formula & space group & case & functional & result \\
\hline
AlBNbTi$_{2}$ & P4/mmm, #123 & - & r²SCAN+SOC & near-Fermi-level density of states (DOS, window half-width ≈ 0.2 eV) 0.562 states/eV per atom \\
Zr2AgAl & I4/mmm & on the lattice of Zr2ZnAl & rev-vdW-DF2 & near-Fermi-level density of states (DOS, window half-width ≈ 0.2 eV) 0.846 states/eV per atom; average v$_{F}$ 4.064 10⁵ m/s \\
Zn4Cu & I4/mmm & - & AM05 & near-Fermi-level density of states (DOS, window half-width ≈ 0.2 eV) 0.267 states/eV per atom \\
CNTiV & R-3m, #166 & - & HSE & near-Fermi-level density of states (DOS, window half-width ≈ 0.2 eV) 0.331 states/eV per atom \\